Q: What does HSE06 on r2SCAN geometries give for a Zn atom (bonded to 4 O; 3.82 Å from the defect) (the higher in coupling of 2 such) at interstitial H (charge +1; as a hydroxyl; nearest metals Ga at 2.4 Å, In at 2.5 Å, Zn at 2.6 Å, Zn at 2.7 Å and In at 3.2 Å) in amorphous In-Ga-Zn oxide (In:Ga:Zn = 2:1:3) (remark: such values missed their lab check; a learned potential made the glass; includes a lasting rearrangement of the glass)?
A: The ⁶⁷Zn quadrupole coupling constant (C_Q) is 33.1 MHz.